First-principles data

DD-PBE0 on HSE06 geometries run on baddeleyite-type hafnia, complex formed by a H interstitial defect and substitutional Y on the Hf site, charge +1, spin 1/2, about C1 symmetry, nucleus: Hf with 7 O at 2.04 to 2.23 Å, 2.14 Å from the atom with the most spin (remark: the isotropic part lacks core polarization) finished: isotropic ¹⁷⁷Hf hyperfine coupling a = -17.7 MHz, axial ¹⁷⁷Hf hyperfine coupling b (A∥ = a + 2b) = -0.74 MHz